Computed values

crystal  symmetry  system  method  remark  result  experimental value
WNbAlN<sub>3</sub>  P-62m  -  r2SCAN+rVV10  -  N(E) within ~0.4 eV of E<sub>F</sub> 0.264 states/eV per atom  -
Fe3CoNi8  P2/m  +1.5% uniaxial strain along [001]  DFT (r2SCAN)  -  N(E) within ~0.4 eV of E<sub>F</sub> 0.563 states/eV per atom; spin polarisation near the Fermi level -48.13 %; largest on-site spin moment 3.203 μB  -
NbSSe  P-3m1  -  GFN1-xTB (tight binding)  -  N(E) within ~0.4 eV of E<sub>F</sub> 1.032 states/eV per atom; relative energy vs. P3m1 ordering -2.543 meV/atom  -
rock-salt InP  -  -  PBE+D4  -  N(E) within ~0.4 eV of E<sub>F</sub> 0.458 states/eV per atom; arithmetic mean of the Voigt and Reuss shear moduli 41.51 GPa; Young's modulus E in the Hill approximation 106.7 GPa; VRH Poisson's ratio 0.285; longitudinal sound velocity v<sub>l</sub> (polycrystalline) 4.850 km/s; polycrystalline transverse sound velocity 2.658 km/s  InP (F-43m): longitudinal speed of sound = 5.13 km/s; InP (zincblende, F-43m): shear modulus = 36.5 GPa (isotropic polycrystal average), Young's modulus = 93.8 GPa (isotropic polycrystal average), Poisson's ratio = 0.369 (300 K, stress and strain within {111} plane; derived from measured elastic constants, ultrasonic wave velocity), transverse speed of sound = 3.103 km/s (300 K, one of two shear modes)
LaYCuO<sub>4</sub>  Aem2  -  DFT-PBE  -  N(E) within ~0.4 eV of E<sub>F</sub> 0.160 states/eV per atom  -
ScTaMn<sub>4</sub>  P-6m2  +2.4% equibiaxial strain in (0001), other strain components zero  DFT-PBE  -  N(E) within ~0.4 eV of E<sub>F</sub> 1.341 states/eV per atom  -
Ba2LaCu3O7  Pmmm  -  r2SCAN+D4  doubtful  N(E) within ~0.4 eV of E<sub>F</sub> 0.292 states/eV per atom  -
PdPt<sub>2</sub>S<sub>3</sub>  Cmc2<sub>1</sub>  -  DFT-PBE  -  N(E) within ~0.4 eV of E<sub>F</sub> 0.564 states/eV per atom  -
WZrO<sub>4</sub>  P4/mmm  -  DFT-PBEsol  -  N(E) within ~0.4 eV of E<sub>F</sub> 0.559 states/eV per atom  -
Zr<sub>2</sub>Ti<sub>2</sub>Hf<sub>3</sub>Si<sub>5</sub>  C2  -  DFT-PBE  -  N(E) within ~0.4 eV of E<sub>F</sub> 0.707 states/eV per atom  -
Zr<sub>4</sub>TaNbMo<sub>2</sub>N<sub>8</sub>  Fmm2  +3% equibiaxial strain in (001), other strain components zero  DFT-PBE  -  N(E) within ~0.4 eV of E<sub>F</sub> 0.365 states/eV per atom  -
Pb6C5Ge  Cm  -  DFT-PBE  -  N(E) within ~0.4 eV of E<sub>F</sub> 0.140 states/eV per atom  -
GeInGa<sub>3</sub>Te<sub>7</sub>  P3m1  at the lattice parameters of GeBiGa<sub>3</sub>Te<sub>7</sub>  rVV10  -  N(E) within ~0.4 eV of E<sub>F</sub> 0.497 states/eV per atom  -
HfNbV2O8  C2/m  no spin  DFT-PBE  doubtful  N(E) within ~0.4 eV of E<sub>F</sub> 0.842 states/eV per atom  -
HfZrC<sub>2</sub>  P4/mmm  -  DFT-PBEsol  -  N(E) within ~0.4 eV of E<sub>F</sub> 0.154 states/eV per atom; relative energy vs. R-3m ordering 0.534 meV/atom  -
RuNbN<sub>2</sub>  P3m1  at a pressure of 10 GPa  DFT-PBEsol  -  N(E) within ~0.4 eV of E<sub>F</sub> 0.584 states/eV per atom  -
CaTi<sub>4</sub>Se<sub>8</sub>  R-3m  at the lattice parameters of CaTi<sub>4</sub>S<sub>8</sub>  DFT-PBE  -  N(E) within ~0.4 eV of E<sub>F</sub> 0.469 states/eV per atom  -
Ta<sub>7</sub>Co<sub>6</sub> μ phase  -  -  DFT-PBEsol  -  N(E) within ~0.4 eV of E<sub>F</sub> 1.021 states/eV per atom  -
Nb<sub>2</sub>WMoS<sub>8</sub>  Pmm2  biaxially strained by +2% in the (010) plane  RPBE  -  N(E) within ~0.4 eV of E<sub>F</sub> 0.416 states/eV per atom  -
Sn<sub>8</sub>S<sub>2</sub>Se<sub>5</sub>Te  Pm  at the lattice parameters of Ge<sub>8</sub>S<sub>2</sub>Se<sub>5</sub>Te  DFT-PBE  -  N(E) within ~0.4 eV of E<sub>F</sub> 0.092 states/eV per atom  -
MgHgTe<sub>10</sub>  C2/m  at a pressure of 2 GPa  DFT-PBEsol  -  N(E) within ~0.4 eV of E<sub>F</sub> 0.362 states/eV per atom  -
ZrGe<sub>2</sub>SiSe<sub>8</sub>  C2/m  -  DFT (LDA)  -  N(E) within ~0.4 eV of E<sub>F</sub> 0.356 states/eV per atom  -
YFeNi4N8  F-43m  -  PBE+rVV10L  -  N(E) within ~0.4 eV of E<sub>F</sub> 0.421 states/eV per atom  -
InGa5N5Sb  P3m1  -  DFT-PBE  -  N(E) within ~0.4 eV of E<sub>F</sub> 0.106 states/eV per atom  -
Ta<sub>5</sub>Nb<sub>5</sub>Si<sub>6</sub>  I-4  -  DFT-PBE  -  N(E) within ~0.4 eV of E<sub>F</sub> 0.398 states/eV per atom  -
lautite (CuAsS)  -  +2.25% equibiaxial strain in (001), other strain components zero  DFT-PBEsol  -  N(E) within ~0.4 eV of E<sub>F</sub> 0.115 states/eV per atom; strain energy 9.285 meV/atom; average in-plane stress (tensile positive) 3.487 GPa  -
WMo<sub>2</sub>TaTe<sub>8</sub>  Pm  at the lattice parameters of WMo<sub>2</sub>VTe<sub>8</sub>  PBE+D3(BJ)  -  N(E) within ~0.4 eV of E<sub>F</sub> 0.323 states/eV per atom  -
W<sub>5</sub>Ge<sub>4</sub>Si<sub>6</sub>  Cm  biaxially strained by +2% in the (001) plane  DFT (r2SCAN)  -  N(E) within ~0.4 eV of E<sub>F</sub> 0.147 states/eV per atom  -
Zr<sub>2</sub>TiN<sub>3</sub>  C2/m  -  DFT-PBEsol  -  N(E) within ~0.4 eV of E<sub>F</sub> 0.357 states/eV per atom  -
parkerite-type Pd<sub>3</sub>Bi<sub>2</sub>Se<sub>2</sub>  -  +2% equibiaxial strain in (100), other strain components zero  DFT (LDA)  -  N(E) within ~0.4 eV of E<sub>F</sub> 0.344 states/eV per atom; strain energy 7.970 meV/atom; average in-plane stress (tensile positive) 2.887 GPa  -
MnS<sub>2</sub>  Pa-3  nonmagnetic calculation  DFT (r2SCAN)  doubtful  N(E) within ~0.4 eV of E<sub>F</sub> 1.280 states/eV per atom  -
PbSi<sub>5</sub>C<sub>5</sub>Sn  Cm  -  DFT-PBEsol  -  N(E) within ~0.4 eV of E<sub>F</sub> 0.177 states/eV per atom  -